Computed values

Within rev-vdW-DF2//r2SCAN+rVV10, the reaction 1/2 Cl2(g) → Cl(surface) on Cl-covered Si(111) at 10.4 Cl atoms/nm², starting from the clean (2×2) reconstruction with adatoms and rest atoms (1.53 nm² cell) (remark: r2SCAN+rVV10 missed its lab check on metals; a rebuilt layer, which a real surface needn't reach) is found to have an average reaction energy from zero to this coverage of -2.31 eV and an incremental reaction energy, averaged from 7.8 per nm² up to this coverage of -1.74 eV.